Computed values

H interstitial at the Σ5 (210)[001] symmetric tilt GB in fcc Cu (one H per 0.14 nm² of grain boundary, 0 K tensile test along the boundary normal without Poisson contraction, 30-site bicrystal, smallest width 3.6 Å, boundary separation 12 Å, strain referenced to the pristine bicrystal length, tensile positive) was studied in RPBE (remark: not fully relaxed), where its normal stress σ at a strain of 15% equals 7.3 GPa and its normal stress σ at a strain of 27% equals 7.2 GPa. An N atom (in C8H21N2Si; bonded to H, C and Si; donating an H bond to O) of reacted SiH2(NHtBu)2 (split into C8H21N2Si (on O) and H (on Mo)) on 0.5 ML O(3-fold hollow)/Mo(110)-(2×1) (θ = 0.55 nm⁻²) was studied in r2SCAN on r2SCAN+rVV10 geometries (remark: other products may be lower), where its ground-state q_Bader(N) equals -1.55 e, its Bader charge of N with the core hole (hole charge included) equals -1.38 e and its increase in the adsorbate's Bader electron population with the core hole (an overestimate of the charge transfer) equals 0.32. Sc on Al's site in α-Al2O3 (R-3c) (charge -1, 1 unpaired electron, no free-carrier scattering, 1e20 defects/cm³) was studied in HSE06 (partly with r2SCAN force constants) + T-matrix and Boltzmann transport (remark: the same calculation in r2SCAN missed its lab check on dopants that give free carriers; the defect's scattering is probably a little low; leaves out scattering by the defect's spin or reorientation), where its average inverse phonon lifetime due to defects at 2 THz equals 1.0 ns⁻¹, its average inverse phonon lifetime due to defects at 3 THz equals 6.2 ns⁻¹, its average inverse phonon lifetime due to defects at 4 THz equals 29 ns⁻¹, its average inverse phonon lifetime due to defects at 6 THz equals 190 ns⁻¹, its average inverse phonon lifetime due to defects at 8 THz equals 130 ns⁻¹ and its average inverse phonon lifetime due to defects at 12 THz equals 140 ns⁻¹. perovskite BaTiO3 with 4 K for Ba and 4 Ta for Ti per 8 formula units (one quasi-random supercell, relaxed to zero stress, SG Cc) was studied in r2SCAN+rVV10 (remark: not checked against measurements), where its calculated band gap equals 2.43 eV. A Ga atom (with a share of the trapped electrons; neighbours O at 1.88, 1.94, 1.98 and 2.15 Å; nearest metal In at 2.59 Å; 2.0 Å from the defect) at an O vacancy holding one H (charge -1; as H on metal; the missing O was bonded to 1 In, 1 Ga and 2 Zn; nearest metals Zn at 1.9 Å, Zn at 2.0 Å, Ga at 2.0 Å, In at 2.2 Å and Zn at 2.8 Å) in a-In–Ga–Zn–O with cation ratio In:Ga:Zn = 1:3:6 was studied in r²SCAN (remark: not checked against measurements; a learned potential made the glass; it may ionize in a larger cell; metals trap two of the electrons, and in HSE06 such forms are almost never as stable as charge +1; without the cell's charged background, about 0.2 eV higher per unit of positive charge; with the core hole its sign may differ), where its initial-state contribution to the Ga 1s binding energy shift from the average over Ga atoms in the defect-free film equals -0.15 eV and its Ga 1s binding energy shift without final-state effects, relative to the same atom in the absence of the defect equals -0.08 eV. The etch step (*Si)2(*SiH)Si(OH) + H2O2(g) → (*Si)(*SiH)Si(OH)2 + *Si(OH) (H2O2 breaking the Si-Si back bond) on hydrogen-passivated Si(100)-2×1 surface with one hydrogen atom on each dimer atom (1.18 nm² surface cell) was studied in RPBE//r2SCAN+rVV10 (remark: not checked against measurements), where its E_ads of the reactant (negative if bound) equals -0.03 eV and its E(product) − E(separated reactants) equals -3.28 eV. Within r2SCAN+rVV10, WSSe bilayer sliding from AbA BcB to AbA CaC stacking, lower layer S-W-Se and upper layer Se-W-S from the bottom (out-of-plane pressure of 1 GPa, stacking labeled bottom to top, anions in uppercase) (remark: not checked against measurements) is found to have a peak interlayer shear stress τ_max of 537 MPa, a 2D stiffness coefficient C11 of a single layer of 145.4 N/m and a 2D stiffness coefficient C12 of a single layer of 30.0 N/m. perovskite CaTiO3 with 4 Ca replaced by Na and 4 Ti by Ta in a supercell of 8 formula units (single quasirandom supercell, lattice fixed at its zero-stress parameters, P1 symmetry, a ≤ b ≤ c in pseudocubic notation, single-domain state at 0 K) was studied in PBEsol (remark: the same calculation in r2SCAN+rVV10 missed its lab check; the perovskite cell's tilts and polarity may come from its cation order; the cell is polar, so this may be a frozen ferroelectric's response; r2SCAN+rVV10 overestimates undoped CaTiO3's permittivity), where its average total (electronic + ionic) dielectric constant equals 125, its static k-value in the a direction equals 160, its total (electronic + ionic) dielectric constant along b equals 126 and its static dielectric constant along c equals 88.5. Within rev-vdW-DF2, CH3CH(CH3)NCHCHNC(CH3)CH3* dissociation to CH3C(CH3)NCHCH* + CH3CH(CH3)N* on Ni2Al3(10-11)-Al (remark: this method missed its lab check) is found to have an activation barrier relative to the adsorbed reactant of 1.16 eV. Vacancy-mediated Zn diffusion on the Ga sublattice in gallium phosphide (path: the lowest for long-range travel, charge -4) was studied in r²SCAN (remark: the pair may not be bound; a rival form or path lies close; not checked against measurements), where its migration volume (positive if pressure raises the barrier) equals 0.5 Å^3, its rate of change of the diffusion barrier with equibiaxial tensile strain in the (001) plane, lowest value over orientations equals -51 meV/%, its strain derivative of the migration barrier for biaxial strain in the (001) plane (tensile positive), maximum over orientations equals 93 meV/%, its min. dE_m/dε over orientations (uniaxial stress ∥ [110], tensile ε > 0) equals -28 meV/% and its largest (most positive) strain coefficient of the migration energy among orientations, under uniaxial tension along [110] equals 61 meV/%. A Ta interstitial defect in rhombohedral barium titanate (R3m) was studied in G0W0 from r2SCAN + r2SCAN relaxation energies (remark: a lower state may be missing; spin-orbit coupling matters here, and is left out; less sure for a partly filled d or f shell; an unsure finite-size correction; the host's gap is unsure; the guest may have taken a host atom's site; not converged with the cell's size; not checked against measurements), where its E(+5/+4) - E_VBM equals 1.67 eV. Within HISS, a H interstitial defect in cubic calcium fluoride (Fm-3m) (M_tot = 1 μ_B at q = 0, M_tot = 0 μ_B at q = -1) (remark: one charge is never the lowest (negative U); this method missed its lab check) is found to have an E(0/-1) - E_VBM of 6.62 eV and an E_CBM - E(0/-1) of 3.98 eV.